First-principles data

LaRu3SiGe [P63/mmc] | DFT-LDA | density of states within about 0.4 eV of the Fermi level 0.857 states/eV per atom
Nb3CN2 [Amm2, no. 38] | r2SCAN+D3(BJ)-ATM | density of states within about 0.4 eV of the Fermi level 0.400 states/eV per atom
NaAgSc2Te4 [P4/mmm, no. 123] | DFT-LDA | density of states within about 0.4 eV of the Fermi level 0.325 states/eV per atom
In2AlN2As [Pm, no. 6], Al-site Cd (CdAl) (site 1 of 2), 1 in 4 | DFT (r2SCAN) | density of states within about 0.4 eV of the Fermi level 0.077 states/eV per atom